First-principles data

Crystal & Symmetry & Case & Functional & Remark & Result \\
\hline
NbMo$_{3}$O$_{11}$ & P2$_{1}$/m, no. 11 & - & r2SCAN+rVV10 & the magnetic order is undecided & maximum local magnetic moment 0.28 μ_B; saturation magnetic polarisation J$_{s}$ 0.04 T; abs(P(E$_{F}$)) 73 %; E(lowest non-FM order) − E(FM) -4 meV per magnetic atom \\
MgCdS2 & R32 & - & HSE06 & - & atomic volume 29.6 A^3/atom \\
BaLa$_{2}$O$_{4}$ & R$\bar{3}$m, no. 166 & (01$\bar{1}$5) surface plane & r2SCAN+rVV10 & - & γ$_{surf}$ 0.78 J/m2 \\
Zr$_{16}$Co$_{2}$As$_{17}$ & P$\bar{3}$m1, no. 164 & - & r2SCAN, for its lowest face & - & specific surface energy 0.30 J/m2; Φ 5.80 eV \\
BiO(HCO$_{3}$) & P2$_{1}$/c, no. 14 & - & r2SCAN+rVV10 & - & heat of formation -1.40 eV atom⁻¹ \\
Nd$_{10}$SiO$_{4}$(AsO$_{4}$)$_{9}$ & I$\bar{4}$, no. 82 & - & r2SCAN & 4f moments left out; the magnetic order is undecided & maximum local magnetic moment 0.18 μ_B; saturation magnetic polarisation J$_{s}$ 0.01 T; E(lowest non-FM order) − E(FM) 0.0 meV per magnetic atom \\
Ta$_{2}$Bi & P4/nmm, no. 129 & - & r2SCAN & - & heat of formation 0.02 eV atom⁻¹ \\
CoNi$_{8}$Cu$_{6}$ & I4/m, no. 87 & - & r2SCAN & - & mass density 9.25 g/cm3; E$_{hull}$ (compound itself excluded from the hull) 56 meV per atom; cohesive energy 4.30 eV atom⁻¹; density of states at the Fermi energy 0.91 per eV per atom \\
Ag$_{12}$Cu$_{4}$SbBr$_{15}$ & Fmm2, no. 42 & (100) surface plane & r2SCAN & may be polar & γ$_{surf}$ 0.04 J/m2 \\
MoSb$_{2}$S & P2$_{1}$/m, no. 11 & - & r2SCAN & - & calculated E$_{gap}$ 0.00 eV \\
Hf$_{4}$Nb$_{8}$TlSi$_{12}$Sb$_{8}$Te$_{4}$ & Cmmm, no. 65 & - & r2SCAN+rVV10 & - & mass density 7.72 g/cm3; E$_{hull}$ (compound itself excluded from the hull) 23 meV per atom; cohesive energy 5.26 eV atom⁻¹; density of states at the Fermi energy 0.24 per eV per atom \\
Mo$_{4}$CoIr$_{3}$ & Pmm2, no. 25 & neutral cobalt-site vacancy & r2SCAN & - & vacancy-induced change in total magnetic moment 0.87 μ_B \\
Ca$_{3}$SnSe$_{4}$ & Cmmm, no. 65 & - & HSE06 & - & calculated E$_{gap}$ 2.40 eV \\
Ba$_{4}$TcO$_{6}$ & P4/mmm, no. 123 & - & r2SCAN & - & heat of formation -2.62 eV atom⁻¹ \\
CoSn & P6/mmm & - & r2SCAN & - & atomic volume 17.1 A^3/atom \\
NaSnP & P63mc & scheme: MBD-FI, parts: layers & HSE06+MBD-FI (on r2SCAN+rVV10's structures) & unreliable with an alkali metal & HSE06+MBD-FI exfoliation energy 77.7 meV/Å² \\